transition-state theory on r²SCAN+rVV10 run on amorphous HfAl2O5, reaction Al-O + H2O → Al-OH + H-O of one molecule with one Al-O bond, at one 1.77 Å bond picked as typical, with the attacked Al bonded to 4 O, and the leaving O to 2 Al and 1 Hf at angles of 113° and 142° to the bond (remark: not checked against measurements; a learned potential made the glass; other bonds change too; the search is unsure in glasses with a metal; includes the molecule's move from another atom, where it may react more easily; rough, as the saddle's unstable mode wasn't resolved; the attacked bond doesn't fully break; a higher saddle may lie on the way; no tunnelling or back reaction) finished: log10 of the rate constant in s⁻¹ (once the molecule is beside the bond, 400 °C) = 6.9, log10 of the rate constant in s⁻¹ (once the molecule is beside the bond, 900 °C) = 9.4
transition-state theory on r²SCAN+rVV10 run on organosilicate glass (SiCOH) with two methyl groups to three Si (modelled as Si27C18O45H54), reaction Si-O + HBr → Si-Br + H-O of one molecule with one Si-O bond, at one 1.65 Å bond picked for a low transition state, with the attacked Si bonded to 3 O and 1 C, and the leaving O to 2 Si at an angle of 127° to the bond (remark: not checked against measurements; the glass is a bond-switching model; may be several orders of magnitude too high; rough, as the saddle's unstable mode wasn't resolved; no tunnelling or back reaction) finished: log10 of the rate constant in s⁻¹ (once the molecule is beside the bond, 25 °C) = -3.9, log10 of the rate per bond in s⁻¹ (in equilibrium with the gas at 1 bar, 25 °C) = -9.4
r²SCAN+rVV10 + harmonic transition-state theory on rescaled rev-vdW-DF2 geometries and vibrations run on diffusion of subsurface H toward the Al-terminated RuAl(100) surface, H areal density 1.4 × 10¹⁴ cm⁻², depth 2.15–4.3 Å → 0–2.15 Å, lowest-energy subsurface site in each range, w/o tunneling (remark: not checked against measurements) finished: log10 of the rate constant in s⁻¹ (200 °C) = 11.1, log10 of the rate constant in s⁻¹ (300 °C) = 11.5, log10 of the rate constant in s⁻¹ (400 °C) = 11.7
transition-state theory on CCSD(T)//PBE0-D3(BJ) with Lindemann falloff run on gas-phase reaction HN(CH3)2 → CH3NCH2 + H2 (remark: the same calculation in ωB97M-V missed its lab check on main-group rates) finished: log10 of the rate constant in s⁻¹ (300 °C, in 100 Pa of N2) = -25.5
transition-state theory on r²SCAN+rVV10 run on glassy InGaZnO₄, reaction Zn-O + H2O → Zn-OH + H-O of one molecule with one Zn-O bond, one scissile bond of 2.05 Å picked for a low-energy TS, attacked Zn centre bearing 4 O, departing O bearing 2 Ga and 2 Zn at 99°, 113° and 126° to the scissile bond (remark: not checked against measurements; a learned potential made the glass; other bonds change too; may be several orders of magnitude too high; the search is unsure in glasses with a metal; rough, as the saddle's unstable mode wasn't resolved; no tunnelling or back reaction) finished: log10 of the rate constant in s⁻¹ (once the molecule is beside the bond, 25 °C) = -6.6, log10 of the rate per bond in s⁻¹ (in equilibrium with the gas at 1 bar, 25 °C) = -6.6
transition-state theory on ωB97M(2)//PBE0-D3(BJ) with Lindemann falloff run on gas-phase reaction SiBr2I2 → SiBr2 + I2 (remark: the same calculation in ωB97M-V missed its lab check on main-group rates) finished: log10 of the rate constant in s⁻¹ (300 °C, in 100 Pa of N2) = -16.3
RPBE + harmonic transition-state theory on rescaled rev-vdW-DF2 geometries and vibrations run on inward diffusion of H at the Si-terminated C54-TiSi2(111) surface, axes a < b < c, the most weakly bound atom of an adsorbed layer of 10.3 H atoms/nm² (7 per cell), with the others left on the surface, from its most stable site on the surface to that up to 2.15 Å deep, no tunneling (remark: not checked against measurements; the clean surface is partly reconstructed; the shallow and deep sites lie at nearly one depth; the layer reconstructs the surface, and other reconstructions may be lower) finished: log10 of the rate constant in s⁻¹ (200 °C) = 1.7, log10 of the rate constant in s⁻¹ (300 °C) = 3.7, log10 of the rate constant in s⁻¹ (400 °C) = 5.1
transition-state theory on r²SCAN+rVV10 run on bridged organosilica glass (SiCOH) with 25% CH₂ and 75% O bridges (simulated as Si₃₂C₁₆O₄₈H₃₂), reaction Si-O + HCl → Si-Cl + H-O of one molecule with one Si-O bond, one site picked for a low-lying TS, d(Si–O) = 1.63 Å, ∠Si–O–Si = 130°, attacked Si bound to 3 O + 1 C, leaving O to 2 Si (remark: not checked against measurements; the glass is a bond-switching model; may be several orders of magnitude too high; rough, as the saddle's unstable mode wasn't resolved; the attacked bond doesn't fully break; no tunnelling or back reaction) finished: log10 of the rate constant in s⁻¹ (once the molecule is beside the bond, 25 °C) = -11.0, log10 of the rate per bond in s⁻¹ (in equilibrium with the gas at 1 bar, 25 °C) = -11.1
transition-state theory on CCSD(T)//ωB97M-V with Lindemann falloff run on gas-phase reaction BH3 → BH + H2 (remark: the same calculation in ωB97M-V missed its lab check on main-group rates) finished: log10 of the rate constant in s⁻¹ (300 °C, in 100 Pa of N2) = -20.6
r²SCAN+rVV10 + harmonic transition-state theory on rescaled rev-vdW-DF2 geometries and vibrations run on inward transport of sulfur atoms at the (111)-oriented aluminum surface, sulfur coverage 2.0 nm⁻², from the most favorable site on the surface to the most favorable one at most 2.15 Å beneath it (remark: not checked against measurements) finished: log10 of the rate constant in s⁻¹ (200 °C) = -16.3, log10 of the rate constant in s⁻¹ (300 °C) = -11.2, log10 of the rate constant in s⁻¹ (400 °C) = -7.6
transition-state theory on r²SCAN+rVV10 run on amorphous SiOCN with 11% H (modelled as Si40O40N18C10H14), reaction Si-O + H2 → Si-H + H-O of one molecule with one Si-O bond, at one 1.66 Å bond picked for a low product, with the attacked Si bonded to 2 O, 1 N and 1 C, and the leaving O to 2 Si at an angle of 172° to the bond (remark: not checked against measurements; the glass is a bond-switching model; may be several orders of magnitude too high; no tunnelling or back reaction) finished: log10 of the rate constant in s⁻¹ (once the molecule is beside the bond, 25 °C) = -23.9, log10 of the rate per bond in s⁻¹ (in equilibrium with the gas at 1 bar, 25 °C) = -31.0
r²SCAN+rVV10 + harmonic transition-state theory on rescaled rev-vdW-DF2 geometries and vibrations run on inward diffusive transport of H at the mixed Co–Si termination of CoSi₂(110), 1.2 H atoms per nm², from the lowest-energy adsorption site to the lowest-energy subsurface site at depth ≤ 2.15 Å, without tunneling (remark: not checked against measurements) finished: log10 of the rate constant in s⁻¹ (200 °C) = 0.3, log10 of the rate constant in s⁻¹ (300 °C) = 2.6, log10 of the rate constant in s⁻¹ (400 °C) = 4.2
BEEF-vdW + harmonic transition-state theory on rescaled rev-vdW-DF2 geometries and vibrations run on diffusion of subsurface N toward the Al-terminated Al₃Ta(110) surface, 1.4 × 10¹⁴ N atoms/cm², migration from the most favorable site 2.15–4.3 Å deep to the most favorable one no deeper than 2.15 Å (remark: not checked against measurements) finished: log10 of the rate constant in s⁻¹ (200 °C) = 2.1, log10 of the rate constant in s⁻¹ (300 °C) = 4.0, log10 of the rate constant in s⁻¹ (400 °C) = 5.3
RPBE + harmonic transition-state theory on rescaled rev-vdW-DF2 geometries and vibrations run on subsurface H migration toward the (110) surface of W, H coverage 1.8 nm⁻², lowest-energy subsurface site (depth ≤ 2.15 Å) → lowest-energy adsorption site, no tunneling correction finished: log10 of the rate constant in s⁻¹ (200 °C) = 12.9, log10 of the rate constant in s⁻¹ (300 °C) = 13.0, log10 of the rate constant in s⁻¹ (400 °C) = 13.1
r²SCAN+rVV10 + harmonic transition-state theory on rescaled rev-vdW-DF2 geometries and vibrations run on H migration (inward) at IrSi(011) (Si termination), axes b < a < c, 1.3 H atoms/nm², from its most stable site on the surface to that up to 2.15 Å deep, no tunneling (remark: not checked against measurements) finished: log10 of the rate constant in s⁻¹ (200 °C) = -2.9, log10 of the rate constant in s⁻¹ (300 °C) = -0.2, log10 of the rate constant in s⁻¹ (400 °C) = 1.7
rev-vdW-DF2 + harmonic transition-state theory run on inward transport of carbon atoms at the (100)-oriented iridium surface, carbon at 1.7 atoms per nm², moving from its lowest energy minimum at depths up to 2.15 Å to its lowest at depths of 2.15 to 4.3 Å (remark: the real surface reconstructs, unlike this one) finished: log10 of the rate constant in s⁻¹ (200 °C) = -6.3, log10 of the rate constant in s⁻¹ (300 °C) = -3.0, log10 of the rate constant in s⁻¹ (400 °C) = -0.7